N on O's site in amorphous In-Ga-Zn oxide (In:Ga:Zn = 1:2:1), charge +1, as N bonded to an O, with O bonded to Zn at 1.91 Å, and N bonded to Ga at 1.95 Å, Ga at 1.97 Å, Ga at 1.98 Å | r²SCAN (remark: a learned potential made the glass) | O-N bond length 1.477 Å | highest harmonic wavenumber of the defect's atoms, with the host held 854 cm-1 | Bader charge of that O -0.81 e | Bader charge of that N -0.95 e
one N atom replacing one O atom in a-InGaZnO4, charge +1, as N bonded to an O, with O bonded to In at 2.15 Å, In at 2.24 Å, and N bonded to Ga at 1.92 Å, Ga at 1.94 Å, Zn at 2.03 Å | r²SCAN (remark: a learned potential made the glass) | O-N bond length 1.496 Å | highest harmonic wavenumber of the defect's atoms, with the host held 843 cm-1 | Bader charge of that O -0.83 e | Bader charge of that N -0.97 e
N on O's site in amorphous In-Ga-Zn oxide (In:Ga:Zn = 1:4:1), charge +1, as N bonded to an O, with O bonded to Ga at 1.86 Å, Zn at 2.37 Å, and N bonded to Ga at 1.98 Å, Ga at 2.02 Å, Ga at 2.04 Å | r²SCAN (remark: a learned potential made the glass) | O-N bond length 1.475 Å | highest harmonic wavenumber of the defect's atoms, with the host held 891 cm-1 | Bader charge of that O -0.88 e | Bader charge of that N -0.91 e
N on O's site in amorphous In2O3, charge +1, as N bonded to an O, with O bonded to In at 2.15 Å, In at 2.36 Å, In at 2.59 Å, and N bonded to In at 2.12 Å, In at 2.25 Å, In at 2.25 Å | r²SCAN (remark: a learned potential made the glass) | O-N bond length 1.530 Å | highest harmonic wavenumber of the defect's atoms, with the host held 746 cm-1 | Bader charge of that O -0.87 e | Bader charge of that N -0.88 e
N_O in amorphous In-Ga-Zn-O (In:Ga:Zn = 2:1:2), charge +1, as N bonded to an O, with O bonded to Zn at 1.92 Å, In at 2.51 Å, and N bonded to Zn at 2.00 Å, In at 2.15 Å, In at 2.29 Å | r²SCAN (remark: a learned potential made the glass) | O-N bond length 1.546 Å | highest harmonic wavenumber of the defect's atoms, with the host held 734 cm-1 | Bader charge of that O -0.90 e | Bader charge of that N -0.88 e
N_O in amorphous In-Ga-Zn-O (In:Ga:Zn = 2:2:1), charge +1, as N bonded to an O, with O bonded to Ga at 1.94 Å, Zn at 2.01 Å, and N bonded to Zn at 2.08 Å, In at 2.13 Å, In at 2.13 Å | r²SCAN (remark: a learned potential made the glass) | O-N bond length 1.531 Å | highest harmonic wavenumber of the defect's atoms, with the host held 759 cm-1 | Bader charge of that O -0.92 e | Bader charge of that N -0.87 e
N_O in amorphous In-Ga-Zn-O (In:Ga:Zn = 3:2:1), charge +1, as N bonded to an O, with O bonded to Ga at 1.83 Å, In at 2.40 Å, and N bonded to Ga at 1.93 Å, Zn at 2.11 Å, In at 2.19 Å | r²SCAN (remark: a learned potential made the glass) | O-N bond length 1.554 Å | highest harmonic wavenumber of the defect's atoms, with the host held 729 cm-1 | Bader charge of that O -0.91 e | Bader charge of that N -0.89 e
N_O in amorphous In-Ga-Zn-O (In:Ga:Zn = 3:1:1), charge +1, as N bonded to an O, with O bonded to Zn at 2.02 Å, In at 2.17 Å, and N bonded to In at 2.14 Å, In at 2.20 Å, In at 2.22 Å | r²SCAN (remark: a learned potential made the glass) | O-N bond length 1.590 Å | highest harmonic wavenumber of the defect's atoms, with the host held 698 cm-1 | Bader charge of that O -0.89 e | Bader charge of that N -0.93 e
N_O in amorphous In-Ga-Zn-O (In:Ga:Zn = 2:1:3), charge +1, as N bonded to an O, with O bonded to In at 2.20 Å, In at 2.31 Å, and N bonded to Ga at 1.89 Å, Zn at 1.96 Å, In at 2.18 Å | r²SCAN (remark: a learned potential made the glass) | O-N bond length 1.523 Å | highest harmonic wavenumber of the defect's atoms, with the host held 772 cm-1 | Bader charge of that O -0.86 e | Bader charge of that N -0.91 e
N_O in amorphous In-Zn oxide (In:Zn = 1:3), charge +1, as N bonded to an O, with O bonded to Zn at 2.03 Å, Zn at 2.07 Å, and N bonded to Zn at 1.91 Å, Zn at 2.05 Å, In at 2.11 Å | r²SCAN (remark: a learned potential made the glass) | O-N bond length 1.541 Å | highest harmonic wavenumber of the defect's atoms, with the host held 716 cm-1 | Bader charge of that O -0.86 e | Bader charge of that N -0.88 e
N on O's site in amorphous In-Zn oxide (In:Zn = 1:1), charge +1, as N bonded to an O, with O bonded to Zn at 1.97 Å, In at 2.26 Å, Zn at 2.48 Å, and N bonded to Zn at 1.89 Å, Zn at 1.99 Å, In at 2.12 Å | r²SCAN (remark: a learned potential made the glass) | O-N bond length 1.516 Å | highest harmonic wavenumber of the defect's atoms, with the host held 754 cm-1 | Bader charge of that O -0.87 e | Bader charge of that N -0.87 e
N_O in amorphous In-Zn oxide (In:Zn = 5:1), charge +1, as N bonded to an O, with O bonded to In at 2.21 Å, In at 2.25 Å, and N bonded to In at 2.09 Å, In at 2.19 Å, In at 2.24 Å | r²SCAN (remark: a learned potential made the glass) | O-N bond length 1.488 Å | highest harmonic wavenumber of the defect's atoms, with the host held 816 cm-1 | Bader charge of that O -0.88 e | Bader charge of that N -0.85 e
N_O in amorphous In-Ga oxide (In:Ga = 2:1), charge +1, as N bonded to an O, with O bonded to Ga at 1.94 Å, In at 2.18 Å, and N bonded to In at 2.12 Å, In at 2.18 Å, In at 2.19 Å | r²SCAN (remark: a learned potential made the glass) | O-N bond length 1.498 Å | highest harmonic wavenumber of the defect's atoms, with the host held 843 cm-1 | Bader charge of that O -0.92 e | Bader charge of that N -0.88 e
N on O's site in amorphous In-Ga-Zn oxide (In:Ga:Zn = 3:1:2), charge +1, as N bonded to an O, with O bonded to In at 2.20 Å, Zn at 2.30 Å, and N bonded to Ga at 1.95 Å, Zn at 2.05 Å, In at 2.08 Å | r²SCAN (remark: a learned potential made the glass) | O-N bond length 1.499 Å | highest harmonic wavenumber of the defect's atoms, with the host held 801 cm-1 | Bader charge of that O -0.86 e | Bader charge of that N -0.87 e
N_O in amorphous In-Ga-Zn-O (In:Ga:Zn = 5:1:3), charge +1, as N bonded to an O, with O bonded to Zn at 1.90 Å, and N bonded to In at 2.14 Å, In at 2.16 Å, In at 2.26 Å | r²SCAN (remark: a learned potential made the glass) | O-N bond length 1.500 Å | highest harmonic wavenumber of the defect's atoms, with the host held 781 cm-1 | Bader charge of that O -0.82 e | Bader charge of that N -0.90 e